First-principles data

Q: What does r2SCAN+rVV10 give for FrH2 (space group C2/m)?
A: The hole mass (along c) is 0.70 m_e, the hole mass (along b) is 1.2 m_e and the hole mass (normal to the bc plane) is 3.9 m_e.

Q: What does DFT-r2SCAN give for HgCdO2 (space group C2/m)?
A: The hole mass (at 2° from the normal to the ab plane) is 0.99 m_e, the hole mass (along b) is 1.1 m_e and the hole mass (at 2° from a) is 2.6 m_e.